Task: estimate the HSE06 ΔSCF on r2SCAN+rVV10 geometries result for a surface Hf atom (bonded to 6 O, and to F of the adsorbate; 3.0 Å below the adsorbate-free surface's top heavy atom) beside reacted HF (split into F (on Hf) and H (on O)) on non-crystalline HfO2 carrying 6.7 OH per nm² of surface (coverage 0.84 × 10¹⁴ cm⁻²) (remark: its lab check passed, but had no case like this; one small patch, and a learned potential made the glass; its calibration, in a metal, may not carry over; other products may be lower; less sure for a transition metal in a compound).
Answer: EB(Hf 4f7/2) (adsorbate-free surface E_vac = 0, calibrated to one experimental line) 21.14 eV